Simulation summary

Task: estimate the r2SCAN+rVV10 result for the etch step Cl2(g) → Cl (held as an anion, near the surface but with no covalent bond to it) + Cl (on the site's neighbour Si), with the surface's Si-Si parted, and Si-H formed (the first reaction of Cl2 near the Si-Si chain bond of (*Si)(*SiH)2SiH) on Si(110):H (1 H per top Si) (lateral cell size: 1.25 nm²) (remark: the path was followed in a higher electronic state).
Answer: zero-point energy correction to the reaction energy relative to the separated reactants -0.03 eV

Q: What does r2SCAN+rVV10 give for the etch step (*Ge)Ge(OH)3 + H2O(g) + NH3(g) → *GeH + Ge(OH)4(g) + NH3(g) (H2O breaking the last Ge-Ge back bond, with NH3 as the proton's relay; once the site has reacted with 2 H2O) on hydrogen-passivated Ge(100)-2×1 surface with one hydrogen atom on each dimer atom (lateral cell size: 1.28 nm²) (remark: may include the relief of strain in an etched pit)?
A: The zero-point vibrational energy (ZPVE) correction to the reaction energy, with reactants and products at infinite separation is -0.03 eV.

Task: estimate the r2SCAN+rVV10 result for the reaction O-H* + Hf(NEtMe)4 → O-Hf(NEtMe)3* + HNEtMe (first ligand exchange) on amorphous Ta2O5 with 4.7 OH per nm² (1.27 nm² cell) (remark: one patch of a glass that a learned potential made).
Answer: ΔE_ZPE of reaction, separated products minus separated reactants 0.03 eV